First-principles data

[EAM (force field)] orthorhombic intermetallic TaW3Cu2 [Cmmm], +1.5% uniaxial strain along [010] (remark: doubtful: it relaxed to a cell whose proportions differ from the given one's by over 8%): average volume per atom = 15 Å^3/atom
[PET-OMAD-S (machine-learned potential)] cubic gallium antimonide [Pa-3], -0.8% biaxial strain in the (111) plane: average volume per atom = 26 Å^3/atom
[MS-PBEl] HfPtO4 [Cmmm], started as Cmmm (remark: doubtful): hole effective mass mh* harmonically averaged over directions = 1.138 m₀
[HSE06] orthorhombic Pd2B (palladium boride) [Pnnm], -2.4% uniaxial strain along [010]: N(E) within ~0.2 eV of EF = 0.205 states/eV per atom
[LAK] GaAl2N2As [P3m1] (remark: doubtful: it includes the strain energy of another functional's geometry): formation energy per atom = -0.7 eV atom⁻¹
[PET-OMat-S (machine-learned potential)] tetragonal intermetallic Ti8NiZn3 [P4/mmm]: elastic stiffness constant C44 = 90.57 GPa, ν_VRH = 0.299, polycrystalline longitudinal sound velocity = 5.664 km s⁻¹, speed of sound (shear waves, polycrystal) = 3.031 km s⁻¹, Debye characteristic temperature from elastic data = 400.9 K
[optPBE-vdW] tetragonal ordered Zr0.5Ti0.5Pt5P [I4/mmm]: formation energy per atom = -0.7 eV atom⁻¹
[HSE06] Fr3KBr4 [Cmmm], +1.5% uniaxial strain along [010] (remark: doubtful): hole effective mass mh* harmonically averaged over directions = 1.387 m₀
[r2SCAN+rVV10] Pd3Ni2AgIn2 [R3m]: N(E) within ~0.2 eV of EF = 0.556 states/eV per atom
[PBEsol] tetragonal intermetallic Hf4MnFe3 [P4/mmm], at 8 GPa: N(E) within ~0.2 eV of EF = 0.583 states/eV per atom, maximum site-projected spin moment = 0.028 Bohr magnetons
[optB88-vdW] tetragonal intermetallic Ti2Fe [I4/mmm], +1.5% biaxial strain in the (110) plane: N(E) within ~0.2 eV of EF = 1.196 states/eV per atom, mean Fermi speed = 2.420 10⁵ m/s
[HSE06] trigonal Ta3TiC2Ge2 [P3m1]: formation energy per atom = -0.7 eV atom⁻¹
[SCAN] tetragonal intermetallic Pd5AuBi [P4/mmm]: calculated band-gap energy = 0.0 eV
[LDA] trigonal intermetallic CoMn [P3m1], +2.4% biaxial strain in the (10-10) plane: magnetization M = 0.7 μB/atom
[MGGAC] tetragonal KLiCrO4 (potassium lithium chromium oxide) [I-4], +2% biaxial strain in the (001) plane (remark: doubtful): hole effective mass mh* harmonically averaged over directions = 6.957 m₀
[r2SCAN+D3(BJ)] Sc2CI2 [R-3m], started as C2/m: formation energy per atom = -1.3 eV atom⁻¹
[r2SCAN] rhombohedral intermetallic Mg2LaAu2Ga2 [R-3m]: ρ_calc = 8.009 g/cc, average nearest-neighbor distance ⟨dNN⟩ = 2.742 Å, unit-cell parameter a = 4.422 Å, lattice parameter c = 26.48 Å, La-site bond length averaged over the 14 nearest neighbours = 3.411 Å
[r2SCAN+D3(BJ)] cubic Rb2SiH6 [Fm-3m]: CBM effective mass = 0.44 m₀
[r2SCAN] Hg2MgTe3 [I4/mmm]: N(E) within ~0.2 eV of EF = 0.350 states/eV per atom
[SevenNet-l3i5 (machine-learned potential)] hexagonal UFe6Ge6 (uranium iron germanide) [P6/mmm]: bulk elastic modulus = 148 GPa
[r2SCAN] orthorhombic TiSSe [I2_12_12_1]: ρ_calc = 3.170 g/cc, average nearest-neighbor distance ⟨dNN⟩ = 2.314 Å, unit-cell parameter a = 5.646 Å, lattice parameter b = 5.731 Å, lattice parameter c = 10.29 Å, Ti-site bond length averaged over the 4 nearest neighbours = 2.335 Å
[PBEsol] rhombohedral ordered Al0.2In0.8Sb0.6As0.4 [R3m]: average volume per atom = 31 Å^3/atom
[HSE06+BSE] rhombohedral Ba2LaTaO6 (barium lanthanum tantalum oxide) [R-3] (remark: doubtful): binding energy Eb of the lowest-energy direct exciton = 0.670 eV, lowest optically allowed excitonic transition energy = 4.792 eV, refractive index at 589 nm including excitonic effects = 2.193
[r2SCAN] rhombohedral Pb3MgSe4 (lead magnesium selenide) [R-3m], -1.5% uniaxial strain along [1-100]: unit-cell parameter a = 4.189 Å, lattice parameter c = 42.32 Å, ρ_calc = 7.380 g/cc, average nearest-neighbor distance ⟨dNN⟩ = 2.951 Å, shortest Pb–neighbor distance in the first coordination shell = 3.043 Å, longest Pb bond length in the first coordination shell = 3.092 Å